| crystal | case | method | Wiberg bond order of the Fe–N(ring) bond | smallest WBI between Fe and a coordinated water molecule | largest Fe–O(water) Wiberg bond index |
|---|---|---|---|---|---|
| [Fe(C3H4N2)2(H2O)4]²⁺ complex in water | octahedral, quintet, ligand bound by 2 ring N, protonated at ring N ×2; ligand, in any protonation state: pyrazole | ωB97M-V/SMD//B3LYP-D4 with no outer waters | 0.22 | 0.13 | 0.15 |